Calculated properties

## Na<sub>2</sub>FeAlO<sub>4</sub> [No. 10]
HSE06 results
calculated least direct gap: 3.08 eV

## RbBiCr<sub>2</sub>O<sub>8</sub> [No. 52]
HSE06 results
calculated least direct gap: 3.39 eV
calculated band gap with spin-orbit coupling: 3.19 eV
calculated least direct gap with spin-orbit coupling: 3.19 eV

## Ba<sub>5</sub>Sb<sub>2</sub> [No. 15]
HSE06 results
calculated least direct gap: 0.18 eV
calculated band gap with spin-orbit coupling: 0.16 eV

## BaVO<sub>2</sub>(SeO<sub>3</sub>)F [No. 61]
HSE06 results
calculated least direct gap: 4.57 eV
calculated band gap with spin-orbit coupling: 4.57 eV

## PrMnGeO<sub>5</sub> [No. 2]
HSE06 results
remark: 4f levels left out
calculated least direct gap: 3.07 eV

## LaTi4(PO4)6 [P1]
HSE06 results
calculated least direct gap: 1.41 eV

## RbAg<sub>2</sub>BiCl<sub>6</sub> [No. 146]
HSE06 results
calculated least direct gap: 3.91 eV
calculated band gap with spin-orbit coupling: 2.91 eV
calculated least direct gap with spin-orbit coupling: 2.96 eV

## RbAlBr<sub>4</sub> [No. 62]
HSE06 results
calculated least direct gap: 5.51 eV
calculated band gap with spin-orbit coupling: 5.44 eV

## C16H11N2OP [P-1]
HSE06 results
calculated least direct gap: 3.94 eV
calculated band gap with spin-orbit coupling: 3.94 eV

## Ag<sub>2</sub>CdSiTe<sub>2</sub>Se<sub>2</sub> [No. 42]
HSE06 results
calculated least direct gap: 1.03 eV
calculated band gap with spin-orbit coupling: 0.89 eV
calculated least direct gap with spin-orbit coupling: 0.94 eV

## NaLi3ZnTeO6 [C2]
r²SCAN results
calculated least direct gap: 3.60 eV
calculated band gap with spin-orbit coupling: 3.46 eV

## ordered InSb<sub>0.75</sub>As<sub>0.25</sub> [No. 215]
HSE06 results
calculated least direct gap: 0.23 eV
calculated band gap with spin-orbit coupling: 0.00 eV